Calculated properties

We ran r²SCAN on r²SCAN+rVV10 geometries on a surface F atom (bonded to 2 Hf; 1.4 Å below the adsorbate-free surface's top heavy atom) beside intact adsorbed Hf(NEtMe)4 on fluorinated monoclinic HfO2(-111), with 18.3 F per nm² (coverage 0.76 per nm²) (remark: the surface is metastable, as it has a lower form; a bond of the surface opens) and found that its Bader charge of F (ground state) is -0.73 e and its Bader charge of F (with the core hole, counting its charge) is 0.00 e.